Simulation summary

| crystal | symmetry | system | functional | remark | result |
|---|---|---|---|---|---|
| MgHf2N3I | P4/mmm, tetragonal | - | r2SCAN+rVV10 | - | DOS within ~0.4 eV of E_F 0.185 states/eV per atom |
| lead iodide (001) surface | P42/mnm, tetragonal | slab thickness = 4.7 Å | DFT-PBEsol | - | surface energy 0.1 J m⁻² |
| α-quartz beryllium fluoride (0001) surface | - | slab thickness = 10.4 Å | PBE0@PBE | - | EA 1.7 eV |
| α-PbF2 | Pnma | (001) surface, 11.5 Å film | PW91 | doubtful: it includes the strain energy of another functional's geometry | surface energy 0.2 J m⁻² |
| nickel cobalt sulfide | I41/amd, tetragonal | neutral V_S, 28-atom supercell | DFT-PBE | - | DOS within ~0.4 eV of E_F 0.638 states/eV per atom |
| NaTaN2 (11-20) surface | R-3m, rhombohedral | slab thickness = 4.7 Å | HSE06@PBE | - | E_vac − E_VBM 4.3 eV |
| CaInAl2As | P3m1 | (11-20) surface, 6.6 Å film | DFT-PBE | - | mean nearest-neighbour distance 2.734 Å; distance between the top and bottom atomic planes of the slab 5.414 Å; minimum interatomic distance 2.571 Å |
| FeCoNi (100) surface | Imm2, orthorhombic | slab thickness = 3.7 Å | DFT-PBE | - | surface energy 2.3 J m⁻² |